Simulation summary

Task: estimate the ωB97X-D3(BJ) result for gaseous GeCl3(hfac) (name: trichloro(hexafluoroacetylacetonato)germane).
Answer: smallest Cl–Ge–O valence angle 75 degrees, largest chlorine–germanium–oxygen bond angle 172 degrees and θ_O-Ge-O 69 degrees